DFT results

crystal  space group  system  method  remark  Q_vac (equilibrium, from the most stable site) [eV]
gold (Au)  Fm-3m, no. 225  solute Li atoms  optB86b-vdW on r2SCAN geometries  the same calculation in r2SCAN missed its lab check on differences between solutes  1.23
zirconium (Zr)  P63/mmc, no. 194  solute Zn atoms  r2SCAN  this method missed its lab check on differences between solutes  3.15
osmium (Os)  P63/mmc, no. 194  solute Ag atoms  optB86b-vdW on r2SCAN geometries  the same calculation in r2SCAN missed its lab check on differences between solutes  5.83
Hf  P63/mmc  dissolved Na  r2SCAN  this method missed its lab check on differences between solutes  3.46
titanium (Ti)  P63/mmc, no. 194  solute La atoms  optB86b-vdW on r2SCAN geometries  the same calculation in r2SCAN missed its lab check on differences between solutes  2.26
aluminum (Al)  Fm-3m, no. 225  solute Ru atoms  optB86b-vdW on r2SCAN geometries  the same calculation in r2SCAN missed its lab check on differences between solutes  2.42
ruthenium metal (Ru)  P63/mmc, no. 194  solute Sb atoms  r2SCAN  this method missed its lab check on differences between solutes  4.65
W  Pm-3n  dissolved Ta  RPBE on r2SCAN geometries  the same calculation in r2SCAN missed its lab check on differences between solutes  6.40
iridium (Ir)  Fm-3m, no. 225  solute Ca atoms  PBEsol on r2SCAN geometries  the same calculation in r2SCAN missed its lab check on differences between solutes  4.17
Mo  Im-3m  dissolved La  PBEsol on r2SCAN geometries  the same calculation in r2SCAN missed its lab check on differences between solutes  3.91